DFT results

With HSEsol, we obtain for a neutral S-site vacancy (V_S) in a sheet of WS2 (tungsten disulphide) (calculated in a cell of 36 atoms) a computed maximum bandgap in the neighbourhood of the Fermi energy of 1.996 eV and a computed energy gap between occupied and unoccupied states of 1.996 eV.
Calculations on an Al substitutional on Sn (Al_Sn) in SnZrTe4 [P-3m1, #164] (1 out of 4) with r²SCAN+D3(BJ) yield a substitution energy E_sub of -0.5 eV.
With SCAN, we obtain for the (100) surface of Ga2AlAsSb2 [Imm2] (4.3 Å film) a valence band maximum below the vacuum level of 5.1 eV.
Calculations on a Zr substitutional on Ti (Zr_Ti) in ordered Hf0.5Ti0.5N [P4/mmm, #123] (doped with 12.5% zirconium) with GGA-PBEsol yield a lattice parameter a of 3.106 Å, a length of lattice vector c of 4.388 Å, an avg. dopant–NN distance (6 neighbors) of 2.248 Å and a ΔV/V (per-atom volumes) of 1.335 %.
With HSE06@PBE, we obtain for an Ag2NaSbS4(100) slab [I-42m, #121] (9.1 Å thin film) a CBM depth below vacuum of 4.0 eV.
Calculations on an Ag substitutional on Cd (Ag_Cd) in zinc-blende cadmium telluride [F-43m, #216] (1 out of 16) with PET-OMAD-S (machine-learned potential) yield a substitution energy E_sub of 1.0 eV.
Calculations on a N substitutional on O (N_O) (next to 3 Mg and 1 Zn) in ordered Mg0.5Zn0.5O [R3m, #160] (biaxial ε_∥ = +3% in (0001) ({111} in cubic indices), 1/14 substitution) with GGA-PBEsol yield a net spin magnetization integrated over the cell of 1 μB and a largest local magnetic moment (spin contribution) of 0.634 μB.
Calculations on a Sn2AuLi(10-10) slab [P-3m1, #164] (7.5 Å thin film) with GGA-PBEsol yield a surface formation energy of 0.6 J/m^2.